tetragonal HfSiO₄ [#141], antimony dopant on a hafnium site, spin-1/2 center with net charge -2 and nearly D2d geometry / DD-PBE0 on HSE06 geometries (remark: this charge is never the stable one) / net spin on all the Hf atoms: 0.06 electrons / net spin on all the O atoms: 0.44 electrons / net spin on all the Sb atoms: 0.48 electrons / net spin on all the Si atoms: 0.02 electrons
monoclinic HfO2 [P21/c], Mg on Hf's site next to W on Hf's site, charge -2, spin 1, about C1 symmetry / r²SCAN on HSE06 geometries / net spin on all the Hf atoms: 0.09 electrons / net spin on all the Mg atoms: 0.00 electrons / net spin on all the O atoms: 0.45 electrons / net spin on all the W atoms: 1.45 electrons
ordered Hf₀.₅Zr₀.₅O₂ [#7], yttrium dopant on a hafnium site paired with a scandium dopant on a hafnium site, spin-1/2 center of approximate C1 symmetry in the -1 charge state, polar o-phase, Hf and Zr ordered on alternate (001) planes / HSE06 (remark: this charge is never the stable one) / net spin on all the Hf atoms: -0.01 electrons / net spin on all the O atoms: 1.03 electrons / net spin on all the Sc atoms: -0.02 electrons / net spin on all the Y atoms: 0.01 electrons / net spin on all the Zr atoms: -0.02 electrons